[DLPNO-CCSD(T)/CBS//B3LYP-D4 plus ωB97M-V/SMD solvation] the aqueous oxidation of the Si-Si bond of Si(SiH3)F2-SiH3 (a cluster model of silicon) by HO2⁻, 1 further explicit water, etchant at 1 mol/L, multistep oxidation (remark: this method missed its lab check; with so few waters the separated reactants lie too high, so the etchant seems too reactive): relative Gibbs energy of the pre-reactive complex (25 °C, separated reactants as zero) = 24.6 kJ mol⁻¹, Gibbs free energy of the first intermediate (adduct) relative to the separated reactants at 25 °C = 13.3 kJ mol⁻¹, ΔG(TS2) relative to separated reactants at 25 °C, Si–O forms and Si–O breaks = 18.0 kJ mol⁻¹, relative Gibbs free energy of intermediate 2 vs. separated reactants, target bond still intact, at 25 °C = 0.4 kJ mol⁻¹, Gibbs energy of the third transition state relative to the separated reactants (Si-O forms and Si-O breaks, 25 °C) = 8.6 kJ/mol, relative free energy ΔG of the adduct INT3 at 25 °C with the separated reactants as reference = -54.6 kJ mol⁻¹
[r2SCAN with a full core hole] amorphous In-Zn oxide (In:Zn = 5:1), O atom (neighbours Zn at 2.06 Å (which has 4 O), In at 2.17 Å (5 O), In at 2.22 Å (6 O), In at 2.33 Å (5 O); 2.49 Å from the defect) at an O vacancy (charge 0; the missing O was bonded to 3 In and 1 Zn; nearest metals In at 2.1 Å, Zn at 2.1 Å, In at 2.1 Å, In at 2.4 Å and In at 3.8 Å), 1 eV broadening, energy scale calibrated to ZnO's measured peak (remark: such values missed their lab check; a learned potential made the glass; it may ionize in a larger cell): O K-edge absorption onset at a cross section of 0.25 Mb = 531.33 eV, centroid energy of the O K-edge absorption spectrum between 528 and 548 eV = 537.78 eV, energy position of peak 1 of 2 in the O K-edge X-ray absorption near-edge structure = 533.2 eV, energy of the 2nd of 2 peaks in the O K-edge XANES = 538.2 eV
[LAK on r2SCAN geometries] manganese-doped SiGe (F-43m) with a dopant concentration of 3.7×10²⁰ atoms/cm³ (1.56% of the silicon replaced), ordered alloy, periodic array of neutral dopants, at the undoped r2SCAN lattice, no spin-orbit coupling (remark: not checked against measurements; the valence band edge is ill-defined): shift of the lowest majority-spin VBM-derived level upon doping = -0.167 eV, weight of the valence band maximum (VBM) state in its lowest split level, majority spin = 69 %, doping-induced shift of the second-lowest level of the split valence band edge (majority spin) = 0.611 eV, majority-spin spectral weight carried by the second-lowest level arising from the splitting of the valence band maximum (VBM) = 29 %
[rev-vdW-DF2] clean (0001) surface of ruthenium, band of the rock of CH3 bonded to N (mixed with the antisymmetric N-C stretch of CH3 bonded to N; the 3rd highest in wavenumber of 3 such; 2 modes per cell) at the reacting site before the step NMe2* → MeN=CH2* + H* (earlier: NMe2 is adsorbed alone), 1.0 nm² cell (remark: such values missed their lab check in r2SCAN+rVV10): harmonic band position averaged over modes with intensities as weights = 1021 cm^-1
[r2SCAN] MoC in P-6m2, In on Mo's site: Bader charge on In = 1.10 e, In magnetic moment = 0 μ_B, defect relaxation volume = 5.2 Å^3, minimum In-C distance = 2.36 Å, minimum In-Mo distance = 2.79 Å
[r2SCAN on HSE06 geometries] wurtzite AlN in P63mc, Ag on Al's site, charge 0, spin 1, about C1 symmetry, nucleus: Al with 4 N at 1.88 to 1.90 Å, 4.59 Å from the atom with the most spin (remark: the isotropic part lacks core polarization): ²⁷Al Fermi contact coupling A_iso = -7.36 MHz, ²⁷Al anisotropic hyperfine constant b (A∥ = a + 2b) = 0.32 MHz
[HSE06 on r2SCAN geometries] reduced-density amorphous InGaZnO4 (ρ = 5.53 g cm⁻³), metal atom (of those within 4 Å) whose 1s level changes most at interstitial H (charge +1) (remark: such values missed their lab check; a learned potential made the glass; some sites include a lasting rearrangement of the glass): mean absolute ⁷¹Ga NQCC (C_Q) across 12 sites where that atom is Ga = 19.1 MHz, ⁷¹Ga nuclear quadrupole coupling constant C_Q (smallest absolute value, 12 sites with Ga in that position) = 9.2 MHz, magnitude of the strongest ⁷¹Ga NMR quadrupolar coupling C_Q among 12 such Ga sites = 30.0 MHz, SD (1σ) of absolute ⁷¹Ga C_Q values (12 Ga sites) = 5.3 MHz, mean absolute value of the quadrupole coupling C_Q of ⁷¹Ga at the 9 sites bonded to 4 O atoms = 18.1 MHz, mean absolute value of the quadrupole coupling C_Q of ⁷¹Ga at the 3 sites bonded to 5 O atoms = 22.3 MHz
[LAK ΔSCF on r2SCAN geometries] amorphous Ga-Zn oxide (Ga:Zn = 5:1), defect-free (remark: such values missed their lab check; a learned potential made the glass): shift in mean EB(O 1s) − EB(Zn 2p) with respect to crystalline ZnO, largest of 8 quenched samples = 0.13 eV, 1σ spread of the change in the mean binding energy difference (O 1s − Zn 2p) across 8 quenched samples = 0.09 eV
[r2SCAN+rVV10] bare β-Si3N4 (0001) surface, C atom (bonded to 3 H and N; C-N 1.50 Å; one of 3 alike) of intact adsorbed Hf(NEtMe)4, coverage 0.67 per nm² (remark: the surface is metastable, as it has a lower form; partly dissociated, with a bond stretched by over 18%): smallest bond length d(C–H) = 1.08 Å, longest C-H bond distance = 1.09 Å, height z (z = 0 at the top heavy atom of the adsorbate-free surface) = 2.3 Å
[r2SCAN] amorphous In-Ga-Zn-O (In:Ga:Zn = 2:3:1), Ga atom (bonded to 4 O; 3.39 Å from the defect) at interstitial H (charge -1; as H on metal; nearest metals Zn at 1.6 Å, Zn at 1.8 Å, In at 2.6 Å, Ga at 3.1 Å and Ga at 3.4 Å) (remark: not checked against measurements; a learned potential made the glass; usually not the lowest form at this charge; includes a lasting rearrangement of the glass; without the cell's charged background, about 0.2 eV higher per unit of positive charge; with the core hole its sign may differ): Ga 1s XPS binding energy shift (initial-state approximation) referenced to the mean of all Ga sites in the defect-free film = 0.05 eV, ΔEB(Ga 1s, initial state) with respect to the same site in the defect-free cell = -0.13 eV
[r2SCAN] amorphous oxide of In and Ga in the atomic ratio 2:1, O atom (bonded to 2 In and 2 Ga; 2.63 Å from the defect) at an O vacancy (charge +2; the missing O was bonded to 2 In and 1 Ga; nearest metals Ga at 2.0 Å, In at 2.0 Å, In at 2.5 Å, In at 3.4 Å and In at 3.4 Å) (remark: not checked against measurements; a learned potential made the glass; without the cell's charged background, about 0.2 eV higher per unit of positive charge; with the core hole its sign may differ): O 1s XPS binding energy shift (initial-state approximation) referenced to the mean of all O sites in the defect-free film = 0.23 eV, ΔEB(O 1s, initial state) with respect to the same site in the defect-free cell = 0.47 eV
[LAK on r2SCAN geometries] amorphous Ga-Zn oxide (Ga:Zn = 2:1), Zn atom (bonded to 4 O; 3.96 Å from the defect) at an O vacancy (charge 0; the missing O was bonded to 3 Ga; nearest metals Ga at 1.4 Å, Ga at 1.9 Å, Ga at 2.7 Å, Zn at 3.2 Å and Ga at 3.5 Å) (remark: such values missed their lab check; a learned potential made the glass; the sign means little, as η is near 1): nuclear quadrupole coupling constant C_Q of ⁶⁷Zn = -16.9 MHz
[r2SCAN with semicore states] amorphous oxide of Ga and Zn in the atomic ratio 1:2, Zn atom (bonded to 4 O at 1.85 to 2.09 Å), defect-free, quenched sample 5 (remark: such values missed their lab check; a learned potential made the glass): nuclear quadrupole coupling constant C_Q of ⁶⁷Zn = 27.9 MHz
[optB88-vdW//rev-vdW-DF2] elementary step AlH(CH3)2Cl* + RuCl3* → Ru(CH3)Cl3* + AlH(CH3)Cl* on Al/Ru-terminated RuAl(110) (remark: this method puts whole depositions too far uphill): energy change of the surface reaction, each species adsorbed on its own = -1.23 eV
[r2SCAN] cadmium telluride CdTe, P_{Te} center, in its lowest form at each charge (remark: not checked against measurements): relaxation volume in charge state -1 with the Fermi level at the valence band maximum = -23.8 Å^3, defect relaxation volume in charge state -1 at EF = E_CBM = -36.6 Å^3, dE_f/dε_∥ ((001) biaxial strain, tension positive, charge state -1, EF = E_VBM) = 39 meV/%, dE_f/dε (uniaxial stress ∥ [110], tensile ε > 0, q = -1, EF = E_VBM) = 20 meV/%
[ωB97M-V/SMD//B3LYP-D4] aqueous AlCl2(H2O)-NHAl(OH)2(H2O) + HF + H3O⁺ reaction (Al–N cleavage, AlN cluster model), 3 further explicit waters, etchant at 1 mol/L, its parts already together, a path on which the metal first binds the new group (remark: this method missed its lab check; includes the metal's uptake of water; the metal may hold too few waters; forms with a further bridge, which can be much lower, were left out): electronic energy of the pre-reaction complex with respect to the separated reactants = -158.6 kJ mol⁻¹, electronic energy of the first saddle point (Al–F bond formation) measured from the separated reactants = -130.4 kJ mol⁻¹, Eel(intermediate) − Eel(separated reactants) with the bond intact and a new non-H2O ligand on the metal = -184.0 kJ mol⁻¹, electronic energy of TS2 (Al-N bond cleavage) relative to the separated reactants = -114.3 kJ mol⁻¹, electronic energy of the post-reaction complex with respect to the separated reactants = -232.1 kJ mol⁻¹
[LDA] Ce-alloyed polar Pca2₁ Hf0.5Zr0.5O2 with Ce on 12.5% of cation sites, clamped to the polar phase's (001) plane at 0% biaxial strain, in its own lowest orientation, one quasi-random Hf14Zr14Ce4O64 cell (remark: not checked against measurements): shortest lattice parameter of the pseudocubic cell = 5.050 Å, intermediate pseudocubic lattice parameter = 5.076 Å, max(apc, bpc, cpc) = 5.230 Å
[harmonic transition-state theory on optB88-vdW//rev-vdW-DF2] cyclo[C(CH2CH3)(SiI)CHCHCHCH]* + * → cyclo[C(CH2CH3)(Si)CHCHCHCH]* + I* on CoSi2(110) (Co/Si-terminated) (remark: the same calculation in rev-vdW-DF2 missed its lab check on barriers): log10 of the forward rate constant in s⁻¹ at 200 °C = 7.6, log10 of the forward rate constant in s⁻¹ at 300 °C = 8.6, log10 of the forward rate constant in s⁻¹ at 400 °C = 9.3, log10 kb (s⁻¹ per site, unit coverages) at 300 °C = 6.6
[transition-state theory on r2SCAN+rVV10] a single Bi adatom at a close-packed step of Cu(100) (remark: this method missed its lab check on barriers): rate constant k(25 °C) per path for descent of the step by hopping = 1.3e-06 s⁻¹, rate constant k(100 °C) per path for descent of the step by hopping = 0.0058 s⁻¹, rate constant k(250 °C) per path for descent of the step by hopping = 82 s⁻¹, rate constant k(400 °C) per path for descent of the step by hopping = 16000 s⁻¹
[B2GP-PLYP-D3(BJ)//ωB97X-D3(BJ)] gas-phase dissociation As(OH)(OiPr)2 → As(OiPr)2 + OH (remark: not checked against measurements): ΔE_diss(0 K) = 3.85 eV
[rev-vdW-DF2] α-cristobalite SiO2(101) with 4.9 single silanols per nm², band of the symmetric Si-C stretch of CH3 bonded to Si (mixed with the symmetric Si-O stretch of O bonded to two Si; one mode per cell) at the reacting site before the step O-SiMe3* + AlMe2(OiPr) → O-AlMe(OiPr)* + SiMe4 (earlier: SiMe3(NMe2) binds at O-H and loses NMe2 as HNMe2), 1.6 nm² cell (remark: not checked against measurements; less sure, as it couples to atoms that were held): infrared intensity per cell for polarization perpendicular to the surface = 4.6 km/mol
[r2SCAN] rhombohedral LaAlO3 in R-3c, Cu_{Al} center, charge +2 (remark: such values missed their lab check; the ground state's spin is unsure): mean initial-state O 1s binding energy shift of 6 atoms at 1.9 Å from the defect centre, relative to the pristine crystal = 1.26 eV, mean initial-state O 1s binding energy shift of 2 atoms at 4.3 Å from the defect centre, relative to the pristine crystal = 0.38 eV
[RPBE-D3//r2SCAN+rVV10] CF2 adsorbed on the unterminated zinc blende ZnS(110) surface, coverage 0.82 per nm², intact (remark: the same calculation in r2SCAN+rVV10 missed its lab check; a bond of the surface opens): adsorption energy (negative if bound) = -0.70 eV
[HSE06//r2SCAN+rVV10] Si0.5Ge0.5(100) p(2×2) buckled-dimer surface with 13.1 H atoms nm⁻² adsorbed on the initially clean surface, 1.23 nm² cell (remark: a rebuilt layer, which a real surface needn't reach; one random arrangement of the alloy; r2SCAN+rVV10 missed its lab check on level shifts): vacuum-level shift ΔE_vac from the unmodified surface, with the slab-interior potential as reference = -0.24 eV
[HSE06 on r2SCAN geometries] amorphous In-Ga-Zn-O (In:Ga:Zn = 3:1:1), O atom (bonded to 2 In, 1 Ga and 1 Zn; to 1 In, 1 Ga and 1 Zn without the defect; 2.96 Å from the defect) at an O vacancy holding two H (charge +2; as one H on metal and a hydroxyl; the missing O was bonded to 4 In; nearest metals In at 2.1 Å, In at 2.5 Å, In at 2.6 Å, In at 3.1 Å and In at 3.7 Å) (remark: such values missed their lab check; a learned potential made the glass; the sign means little, as η is near 1): C_Q (e²qQ/h) of ¹⁷O = -2.79 MHz
[LC-ωPBE-D3(BJ)/SMD//B3LYP-D4] the aqueous cleavage of the Si-O bond of SiF3-OSiH3 (a cluster model of SiO2) by water (helped by F⁻), 3 further explicit waters, etchant at 1 mol/L, an alternative to the lowest path found, associative path (remark: this method missed its lab check; rough, as a constrained structure stands in for a saddle): activation free energy at 25 °C (largest rise from the reactants or any earlier minimum) = 44.4 kJ mol⁻¹
[harmonic transition-state theory on optB88-vdW//rev-vdW-DF2] HCOOH* → HCOO* + H* on Mo(321) precovered with 3.0 (CH3)3CN/nm², 1.67 nm² cell (remark: the same calculation in rev-vdW-DF2 missed its lab check on clean surfaces' barriers; the layer rearranges into a lower form than its reference; the layer has a lower arrangement that the search missed; counts from the reactant's rearranged layer; the search may have missed a lower arrangement of the layer): log10 of the forward rate constant in s⁻¹ at 200 °C = 8.8, log10 of the forward rate constant in s⁻¹ at 300 °C = 9.6, log10 of the forward rate constant in s⁻¹ at 400 °C = 10.1
[HSE06 on r2SCAN+rVV10 geometries] bilayer of H-MoSTe (S-Mo-Te from the bottom) in AbA CaC stacking, sites lettered from the bottom, anions in capitals (remark: not checked against measurements; rough, as the gap is nearly or fully closed): VBM at Γ relative to the vacuum level above = -3.293 eV, fraction of the VBM state localized on layer 1 from the bottom = 98 %, fraction of the VBM state localized on layer 2 from the bottom = 2 %, conduction band edge at K with respect to the vacuum level above the slab = -3.234 eV, contribution of layer 1 from the bottom to the conduction band minimum = 0.00 %, contribution of layer 2 from the bottom to the conduction band minimum = 100 %
[binary-encounter-Bethe (BEB) theory on G0W0 levels//ωB97X-D3(BJ)] gaseous Cu(MeCp)2, name: bis(methylcyclopentadienyl)copper (remark: not checked against measurements): maximum total electron-impact ionization cross section = 33.6 Å², E(σ_max) for electron-impact ionization = 78 eV
[r2SCAN] amorphous oxide of In and Ga in the atomic ratio 1:2, O atom (of a hydroxyl; neighbours Ga at 2.01 Å (which has 5 O), In at 2.20 Å (6 O); H at 0.973 Å; 0.97 Å from the defect) at interstitial H (charge -1; as a hydroxyl; nearest metals Ga at 2.4 Å, Ga at 2.6 Å, In at 2.7 Å, Ga at 2.9 Å and In at 2.9 Å) (remark: not checked against measurements; a learned potential made the glass; metals trap two of the electrons, and in HSE06 such forms are almost never as stable as charge +1; includes a lasting rearrangement of the glass; without the cell's charged background, about 0.2 eV higher per unit of positive charge; with the core hole its sign may differ): O 1s XPS binding energy shift (initial-state approximation) referenced to the mean of all O sites in the defect-free film = 0.45 eV, ΔEB(O 1s, initial state) with respect to the same site in the defect-free cell = 0.87 eV
[DD-PBE0 on HSE06 geometries] wurtzite ZnO in P63mc, N on O's site next to interstitial Li, charge +1, spin 1/2, about Cs symmetry, nucleus: Li with 3 O at 1.92 to 1.94 Å and 6 Zn at 2.38 to 2.48 Å, part of the defect, 2.45 Å from the atom with the most spin: isotropic hyperfine constant a(⁷Li) = -1.88 MHz, dipolar HFCC A_dip of ⁷Li (A∥ = A_iso + 2A_dip) = 1.50 MHz, ⁷Li quadrupolar coupling constant CQ = -0.16 MHz, Voronoi spin population of the atom = 0.001 electrons
[r2SCAN+rVV10] formerly bare GaN(10-10) after exchanging 1.0 N per nm² for F at 3 F per N, reaction N(surface) + 3 HF(g) → 3 F(surface) + NH3(g), 0.99 nm² cell (remark: not checked against measurements): avg. reaction energy, zero to current coverage = -4.31 eV